Computed values

crystal & theory & remark & result \\
\hline
the gas-phase ligand exchange Sc(C2H5)Br2 + Zn(C2H5)2 → Sc(C2H5)2Br + Zn(C2H5)Br & ωB97M-V//ωB97X-D3(BJ) & not checked against measurements & heat of reaction ΔH at 298 K 46.9 kJ mol⁻¹; reaction Gibbs energy Δ_rG at 100 °C and 1 bar 48.7 kJ mol⁻¹; reaction Gibbs energy Δ_rG at 200 °C and 1 bar 49.1 kJ mol⁻¹; reaction Gibbs energy Δ_rG at 300 °C and 1 bar 49.5 kJ mol⁻¹; reaction Gibbs energy Δ_rG at 400 °C and 1 bar 49.9 kJ mol⁻¹ \\
gas-phase protolysis Pt(CH3)3Cp + CH3OH → Pt(CH3O)(CH3)3 + CpH & r²SCAN-D4//ωB97X-D3(BJ) & the same calculation in ωB97M-V missed its lab check on transition metals' reaction enthalpies & heat of reaction ΔH at 298 K 125.8 kJ mol⁻¹ \\
ligand-exchange pathway from HfHCl₃ + SiH₄ to HfH₂Cl₂ + SiH₃Cl in the gas phase & PBE0-D3(BJ)//ωB97X-D3(BJ) & not checked against measurements & heat of reaction ΔH at 298 K 125.3 kJ mol⁻¹ \\
silylation channel of the gas-phase VOCl₃ + SiH₂Cl₂ reaction leading to VO(SiHCl₂)Cl₂ + HCl & r²SCAN-D4//ωB97X-D3(BJ) & not checked against measurements; a species has a lower, rearranged form & heat of reaction ΔH at 298 K 124.7 kJ mol⁻¹ \\